[an optimally tuned hybrid with spin-orbit coupling] Rb2AtI6Br (P1): calculated energy band gap = 2.9 eV
[HSE06] KCaIrH6 (F-43m): calculated energy band gap = 4.6 eV
[HSE06] PdIBr (P21/c): calculated energy band gap = 1.6 eV
[r²SCAN+rVV10] TlSbO3 (Fd-3m): calculated energy band gap = 0.2 eV